First-principles data

RPBE//r2SCAN+rVV10 gives the reaction O(g) → O(surface) on initially bare RuAl(110), after adsorbing 16.0 O per nm² (1.00 nm² cell) (remark: r2SCAN+rVV10 missed its lab check; a rebuilt layer, which a real surface needn't reach; r2SCAN+rVV10's magnetism here may be an artefact) a mean reaction energy (from zero up to this coverage) of -6.17 eV.
RPBE//r2SCAN+rVV10 predicts that the reaction S(surface) + H2O(g) → O(surface) + H2S(g) on monolayer MoS$_{2}$ with 8.6 S per nm² replaced by O (1.40 nm² cell) (remark: not checked against measurements) has a mean reaction energy (from zero up to this coverage) of 1.10 eV and a mean reaction energy (from 5.7 per nm² up to this coverage) of 1.26 eV.
r2SCAN+rVV10 predicts that the reaction OH(surface) + HCl(g) → Cl(surface) + H2O(g) on hydroxylated monoclinic HfO2(001), with 7.6 bridging OH per nm², after replacing 7.6 OH per nm² by Cl (1.05 nm² cell) (remark: not checked against measurements) has a mean reaction energy (from zero up to this coverage) of 0.14 eV and a mean reaction energy (from 5.7 per nm² up to this coverage) of 0.31 eV.
r2SCAN+rVV10 predicts that the reaction H2S(g) → S(surface) + H2(g) on S-covered Cu(110) at a coverage of 2.8 S atoms/nm², starting from the clean surface (0.72 nm² cell) (remark: this method missed its lab check) has a mean reaction energy (from zero up to this coverage) of -1.98 eV.
RPBE//r2SCAN+rVV10 gives the reaction H(surface) + HCl(g) → Cl(surface) + H2(g) on Si(110), with one H on each top Si atom, after replacing 2.4 H per nm² by Cl (1.25 nm² cell) (remark: r2SCAN+rVV10 missed its lab check on metals) a mean reaction energy (from zero up to this coverage) of -0.55 eV and a mean reaction energy (from 0.8 per nm² up to this coverage) of -0.54 eV.
RPBE//r2SCAN+rVV10 predicts that the reaction H(g) → H(surface) on H-covered Rh(111) at a coverage of 12.1 H atoms/nm², starting from the clean surface (0.75 nm² cell) (remark: r2SCAN+rVV10 missed its lab check; its electronic state is in doubt; r2SCAN+rVV10's magnetism here may be an artefact) has a mean reaction energy (from zero up to this coverage) of -2.62 eV.
HSE06//r2SCAN+rVV10 gives the reaction O(surface) + 2 HF(g) → 2 F(surface) + H2O(g) on fluorinated (110) face of rutile-phase SnO$_{2}$ carrying 4.7 terminal and 4.7 bridging fluorine atoms per square nanometer, after exchange of 3.1 oxygen atoms per square nanometer for 2 F apiece (1.29 nm² cell) (remark: not checked against measurements; a rebuilt layer, which a real surface needn't reach; sensitive to the slab's thickness) a mean reaction energy (from zero up to this coverage) of -0.27 eV and a mean reaction energy (from 2.3 per nm² up to this coverage) of -0.60 eV.
RPBE//r2SCAN+rVV10 gives the reaction H2O(g) → O(surface) + H2(g) on O-covered Ru(0001) at a coverage of 15.9 O atoms/nm², starting from the clean surface (0.76 nm² cell) (remark: r2SCAN+rVV10 missed its lab check) a mean reaction energy (from zero up to this coverage) of 0.59 eV.
HSE06//r2SCAN+rVV10 predicts that the reaction OH(surface) + 1/2 Cl2(g) → Cl(surface) + 1/2 O2(g) + 1/2 H2(g) on hydroxylated bixbyite In$_{2}$O$_{3}$(111) with a bridging OH coverage of 3.4 per nm², in which 0.6 OH per nm² have been replaced by Cl (1.78 nm² cell) (remark: not checked against measurements) has a mean reaction energy (from zero up to this coverage) of 0.59 eV.
r2SCAN+rVV10 predicts that the reaction O(surface) + F2(g) → 2 F(surface) + 1/2 O2(g) on initially bare MgO(100), after replacing 8.5 O per nm² by 2 F each (1.41 nm² cell) (remark: not checked against measurements; a rebuilt layer, which a real surface needn't reach) has a mean reaction energy (from zero up to this coverage) of -5.53 eV.
rev-vdW-DF2//r2SCAN+rVV10 predicts that the reaction HF(g) → F(surface) + 1/2 H2(g) on F-covered Mo(110) at a coverage of 1.2 F atoms/nm², starting from the clean surface (0.84 nm² cell) (remark: r2SCAN+rVV10 missed its lab check) has a mean reaction energy (from zero up to this coverage) of -1.30 eV.
rev-vdW-DF2//r2SCAN+rVV10 gives the reaction OH(surface) + HCl(g) → Cl(surface) + H2O(g) on rearranged form of hydroxylated hexagonal La2O3(0001), with OH, after replacing 7.5 OH per nm² by Cl (1.20 nm² cell) (remark: not checked against measurements; a rebuilt layer, which a real surface needn't reach) a mean reaction energy (from zero up to this coverage) of -0.70 eV and a mean reaction energy (from 5.0 per nm² up to this coverage) of -0.32 eV.
r2SCAN+rVV10 predicts that the reaction 1/2 F2(g) → F(surface) on fluorine-modified NiSi(010) (initially bare, 7.1 adsorbed F/nm², Pnma indexing with b as the smallest lattice constant) (1.13 nm² cell) (remark: not checked against measurements; a rebuilt layer, which a real surface needn't reach; the starting surface has a lower form) has a mean reaction energy (from zero up to this coverage) of -4.50 eV and a mean reaction energy (from 3.5 per nm² up to this coverage) of -4.34 eV.
rev-vdW-DF2//r2SCAN+rVV10 predicts that the reaction 1/2 Cl2(g) → Cl(surface) on initially bare β-Si$_{3}$N$_{4}$(10$\bar{1}$0) surface at an adsorbed Cl coverage of 9.1 nm⁻² (1.32 nm² cell) (remark: not checked against measurements; a rebuilt layer, which a real surface needn't reach) has a mean reaction energy (from zero up to this coverage) of -1.59 eV and a mean reaction energy (from 6.0 per nm² up to this coverage) of -0.52 eV.
HSE06//r2SCAN+rVV10 predicts that the reaction H(g) → H(surface) on H/AlN(10$\bar{1}$0) with 8.6 H atoms nm⁻² adsorbed on the originally clean surface (0.93 nm² cell) (remark: not checked against measurements) has a mean reaction energy (from zero up to this coverage) of -3.16 eV.
RPBE//r2SCAN+rVV10 predicts that the reaction HF(g) → HF(surface, split or whole) on hydroxylated wurtzite ZnO(0001), with 5.6 bridging OH per nm², after adsorbing 7.4 HF per nm² (1.08 nm² cell) (remark: not checked against measurements; a rebuilt layer, which a real surface needn't reach; the polar slab has an unscreened field) has a mean reaction energy (from zero up to this coverage) of -0.88 eV and a mean reaction energy (from 5.6 per nm² up to this coverage) of -0.07 eV.